Simulation summary

C3 La2 Mo2 (C2/m, monoclinic); DFT-PBEsol; volume: 16.0 Å³/atom
(112̄0) Ca1 Ge1 Zn1 surface (P6₃/mmc, hexagonal), 4.2 Å thick film; DFT-HSE06; computed band gap: 0.27 eV
CaTiSb2 (R3m), (11-20) surface, 4.0 Å film; DFT-HSE06 (remark: doubtful: this k-mesh is coarse for a metal); electron affinity: 3.53 eV
O4 Sc2 Sr1 (Cmcm, orthorhombic), point defect Lu_Sc, on 1 of 12 sublattice sites; B3LYP; computed widest gap near the Fermi level: 4.812 eV; computed gap between filled and empty levels: 4.812 eV
YCuPb, (10-10) film, about 8 Å thick, with Au for the outermost Cu; DFT-HSE06; work function: 4.73 eV
ordered In₀.₃₇₅Ga₀.₆₂₅As (P1, triclinic), neutral point defect V_As (site 7 of 8), 32 atoms/cell; SG4; computed gap between filled and empty levels: 0.000 eV
WMoSeTe3, sheet; WC (remark: doubtful); ionization energy: 5.10 eV
As3 Sc4 Se1 (Pm3̄m, cubic), neutral point defect Oᵢ, supercell size: 32 atoms, reference: pure elements; DFT (LDA) (remark: doubtful: it includes the strain energy of another functional's geometry); defect formation energy: -3.03 eV
MoBr4 (C2/m); r2SCAN+rVV10; bulk modulus: 21 GPa
Ga4 Hg1 Sb4 Te1 (R3m, rhombohedral), point defect Bi_Sb (site 3 of 4), on 1 of 16 sublattice sites; DFT-r2SCAN; lattice constant a: 4.388 Å; lattice constant c: 54.31 Å; mean distance from the doped site to its 4 nearest neighbours: 2.726 Å; change in volume per atom: 0.550 %
(001) Sc1 Si1 Y1 surface (I4/mmm, tetragonal), 7.6 Å thick film; DFT-r2SCAN; work function: 2.57 eV
Ga5 Ge1 In2 P2 Sb6 (Cm, monoclinic), mid pair; DFT-HSE06; density of states within about 0.4 eV of the Fermi level: 0.035 states/eV per atom
Cs4RuO4, (010) film, about 13 Å thick (on the ordered crystal's own axes), with S for the outermost O; DFT-PBEsol; work function: 1.79 eV
Br2 H12 Sr7 (P6̄, hexagonal), neutral point defect V_Br (15-fold site), 63 atoms/cell; DFT-PBEsol; net spin moment of the cell: 1 μB; largest spin moment on one atom: 0.015 μB
ordered CdS₀.₃₇₅Se₀.₆₂₅ (P3m1, trigonal); DFT-r2SCAN; lattice constant a: 4.272 Å; lattice constant c: 27.86 Å
Rh6Al6Si2Ge (R-3); DFT-PBEsol; density of states within about 0.4 eV of the Fermi level: 0.395 states/eV per atom; shear modulus (Hill average): 76.43 GPa; Young's modulus (Hill average): 200.4 GPa; highest zone-centre vibration of the computed cell: 370.3 cm⁻¹; energy of mixing from Rh2Al2Si and Rh2Al2Ge in the P-3m1 structure: 1.036 meV/atom; Poisson's ratio (Hill average): 0.311
stannite Cu2CdSnSe4 (I-42m), Cr substituting for Sn, 1 in 4; DFT-r2SCAN; lattice constant a: 5.824 Å; lattice constant c: 11.35 Å; mean distance from the doped site to its 4 nearest neighbours: 2.398 Å; change in volume per atom: -2.025 %
(101) Cu1 Fe4 Rh5 surface (P4/mmm, tetragonal), 5.8 Å thick film; DFT-HSE06; work function: 3.96 eV
CuCd2AlSe4 (I-4); TM; volume: 24.6 Å³/atom
Ca1 Ir1 Sn1 (P6̄2m, hexagonal); DFT-r2SCAN; volume: 21.4 Å³/atom
Br6 Ca2 Pb1, point defect S_Br (next to 1 Ca and 2 Pb) in a sheet, on 1 of 18 sublattice sites; HSEsol; electron affinity: 6.53 eV
Br2 O4 Sn3 Te1 (Amm2, orthorhombic); MS2; mean electron mass: 0.32 m_e
Na2 Sb1 Sc1 Se4 (P2/m, monoclinic), point defect Ge_Sb, on 1 of 4 sublattice sites; DFT (LDA) (remark: doubtful: it includes the strain energy of another functional's geometry); substitution energy: 0.35 eV
Li4NpO5 (I4/m), neutral H interstitial, 30-atom cell, from the pure elements; DFT-HSE06 (remark: doubtful: it includes the strain energy of another functional's geometry); defect formation energy: 0.07 eV
ordered ZnS₀.₄Se₀.₂Te₀.₄ (R3m, rhombohedral), neutral point defect V_S (site 2 of 2), supercell size: 40 atoms, reference: pure elements; DFT-HSE06 (remark: doubtful: it includes the strain energy of another functional's geometry); defect formation energy: 3.87 eV
(0001) In3 Ir2 surface (P3̄m1, trigonal), 16.5 Å thick film; DFT-PBEsol; surface energy: 1.12 J/m2
ordered Rb₀.₅K₀.₅Br₀.₅I₀.₅ (P4/mmm, tetragonal); DFT-PBEsol; volume: 42.1 Å³/atom
Cd1 Cl6 Rb2 Sn1 (R3̄, rhombohedral); DFT (LDA); computed smallest direct gap: 2.538 eV
Se (P3₁21, trigonal); HSE12; computed widest gap near the Fermi level: 1.392 eV; computed gap between filled and empty levels: 1.392 eV; vs experiment: band gap 1.8 eV (298 K)
NbNi3, (0001) film, about 13 Å thick, with Ti for the outermost Nb; HISS; density of states within about 0.2 eV of the Fermi level: 0.159 states/eV per atom
Ba2Pt5Cu5 (Pmmm), neutral Pt vacancy (next to 4 Cu and 4 Pt), 24-atom cell; DFT-PBEsol; density of states within about 0.4 eV of the Fermi level: 0.392 states/eV per atom
Pd8SeS (P-4); DFT-PBEsol; density of states within about 0.4 eV of the Fermi level: 0.576 states/eV per atom; energy of mixing from Pd4Se and Pd4S in the P-421c structure: 0.359 meV/atom